Computed values

argutite (GeO2), Pd_{Ge} defect, charge -1, spin 1/2, about C2h symmetry, nucleus: Ge with 6 O at 1.80 to 1.92 Å, 3.47 Å from the atom with the most spin, mean of 4 alike / DD-PBE0 on HSE06 geometries / ⁷³Ge quadrupolar coupling constant: 36.6 MHz / N↑ − N↓ in the atom's Voronoi cell: 0.003 electrons